Calculated properties

## La2GaAl2Ge [P-6m2], +0.5% biaxial strain in the (0001) plane
r²SCAN+SOC results
DOS within ~0.2 eV of EF: 0.402 states/eV per atom

## Ba₂O₆SnZr [Fm-3m, no. 225], at 3 GPa
r²SCAN+rVV10 results
V/N: 14.1 A^3/atom

## Al₅IrNi₂Ru₂ [P4mm, no. 99]
PET-OMat-S (machine-learned potential) results
lowest ω_opt(Γ) (< 0 if imaginary): 73.95 1/cm

## B₂InMn₂ [Cmmm, no. 65]
DFT (PBEsol) results
incompressibility: 203 GPa

## silver aluminum disulfide [P3m1, no. 156], under biaxial strain of +1.5% in the (11-20) plane, other dimensions fixed
DFT (PBEsol) results
remark: without LO-TO splitting
ω_max(Γ): 431 1/cm

## Ag₂AlLu [Fm-3m, no. 225]
WC results
V/N: 18.5 A^3/atom

## CuO₈PtRu₂ [Immm, no. 71]
PET-OMat-S (machine-learned potential) results
V/N: 10.7 A^3/atom

## LaPd₂Sn [R-3m, no. 166]
HSE06 hybrid DFT results
V/N: 22.3 A^3/atom